tetragonal Fe3Rh5 (P4/mmm) was studied in DFT-r2SCAN, where its ρ equals 10.62 g cm⁻³, its ΔE vs. competing phases equals 75 meV atom⁻¹, its E_coh equals 5.25 eV/atom and its electronic density of states at the Fermi level N(EF) equals 0.72 per eV per atom.
monoclinic Ni5O8 (C2/m) was studied in DFT-r2SCAN, where its max. atomic moment equals 1.50 Bohr magnetons, its saturation magnetization equals 0.00 T and its min(E_non-FM) − EFM equals -28.5 meV per magnetic atom.
monoclinic KRuSe2 (C2/c) was studied in DFT-r2SCAN, where its max. atomic moment equals 1.00 Bohr magnetons, its saturation magnetization equals 0.00 T, its unsigned degree of spin polarisation at EF equals 0.0 % and its min(E_non-FM) − EFM equals -16 meV per magnetic atom.
Within r2SCAN+rVV10, rhombohedral Rb2Sr(TeO3)2 (R-3m) is found to have a ρ of 4.57 g cm⁻³, a ΔE vs. competing phases of 26 meV atom⁻¹ and an E_coh of 4.20 eV/atom.